Calculated properties

Task: estimate the DFT-PBEsol result for the (110) surface of Au4Si in I-42m (12.0 Å film).
Answer: surface energy 1.06 J m⁻²